crystal	space group	case	method	result
orthorhombic K<sub>3</sub>AgSe<sub>4</sub>	Immm	-	r²SCAN+rVV10	resistivity times mean free path along worst axis 433 ×10⁻¹⁶ Ω m²
orthorhombic V<sub>2</sub>IrSi	Immm	-	r2SCAN meta-GGA	resistivity times mean free path along worst axis 27.7 ×10⁻¹⁶ Ω m²
tetragonal LaMgIn<sub>5</sub>	P4/mmm	-	r2SCAN meta-GGA	interband ε2 (0.5 eV) 110; interband ε2 (0.75 eV) 78; interband ε2 (1 eV) 54; interband ε2 (1.25 eV) 37; interband ε2 (1.5 eV) 26; interband ε2 (2 eV) 16
monoclinic C<sub>14</sub>H<sub>14</sub>O<sub>4</sub>	P2<sub>1</sub>	-	r²SCAN + SOC	valence spin splitting 0.00 meV; conduction spin splitting 0.00 meV
monoclinic La<sub>8</sub>CoSn<sub>2</sub>	C2/m	119Sn Mössbauer spectrum	r2SCAN meta-GGA	isomer shift against CaSnO3 or SnO2 (Sn) 1.81 mm/s; quadrupole splitting (Sn) 0.45 mm/s; field gradient Vzz (Sn) -4.89 ×10²¹ V/m²; field gradient's asymmetry (Sn) 0.83
triclinic CH<sub>7</sub>N<sub>7</sub>O<sub>4</sub>	P-1	-	r²SCAN+rVV10	bulk over shear modulus 3.30; longitudinal sound speed 3.95 km/s; transverse sound speed 1.83 km/s; mean sound speed 2.06 km/s; Debye temperature 297 K; minimum lattice thermal conductivity 0.99 W/(m K)
monoclinic Cu<sub>2</sub>ZnGeTe<sub>3</sub>S	Cm	-	r²SCAN+rVV10	quadrupole coupling size (Zn) 4.74 MHz; highest NQR line (Zn) 1.37 MHz; field gradient Vzz (Ge) 2.38 ×10²¹ V/m²; field gradient's asymmetry (Ge) 0.67; quadrupole coupling size (Ge) 11.3 MHz; highest NQR line (Ge) 1.81 MHz
ZrBi	P4/nmm	-	r²SCAN+rVV10	colour CIELAB (L*) 78; colour CIELAB (a*) -2; colour CIELAB (b*) 2; colour CIELAB (C*) 3
rhombohedral RbTbSeS	R3m	-	r²SCAN+rVV10	nearest neighbours (Tb–S) 2.78 Å; nearest neighbours (Tb–Se) 2.88 Å; nearest neighbours (Rb–S) 3.33 Å
tetragonal SrAu<sub>3</sub>Ge	P4/nmm	-	r2SCAN meta-GGA	states at the Fermi level per eV per atom of its element (Sr 4d) 0.57; states at the Fermi level per eV per atom of its element (Au 5d) 0.072; states at the Fermi level per eV per atom of its element (Ge 4s) 0.091; states at the Fermi level per eV per atom of its element (Ge 4p) 0.33
La3MgC4	C2/m	-	r2SCAN meta-GGA	field gradient Vzz (Mg) -1.58 ×10²¹ V/m²; field gradient's asymmetry (Mg) 0.24; quadrupole coupling size (Mg) 7.61 MHz; highest NQR line (Mg) 2.26 MHz; field gradient Vzz (C) -3.49 ×10²¹ V/m²; field gradient's asymmetry (C) 0.37
Ca3Pt7Si2	R-3m	-	r2SCAN meta-GGA	states at the Fermi level 0.33 per eV per atom